Calculated properties

Calculations on AuSO4 (gold(II) sulfate) [I-4] with MACE-MPA-0 (machine-learned potential) yield a lowest optical phonon at the zone centre (negative if imaginary) of 56.38 cm⁻¹.
Calculations on Sc2S3 (discandium trisulfide) [R-3] (under 0.5 GPa pressure) with r2SCAN+D3(BJ) yield a lowest optical phonon at the zone centre (negative if imaginary) of 131.5 cm⁻¹, a mean electronic relative permittivity of 7.091, a long-wavelength refractive index (mean over directions) of 2.663 and a birefringence (extraordinary less ordinary index) of -0.120.
With PBEsol, we obtain for BeAg2GeTe3Se [P1] (+1.5% biaxial strain parallel to (001)) a lowest optical phonon at the zone centre (negative if imaginary) of 28.58 cm⁻¹.
With rVV10, we obtain for GaSF [R3m] (under 8 GPa pressure) a lowest optical phonon at the zone centre (negative if imaginary) of 125.9 cm⁻¹.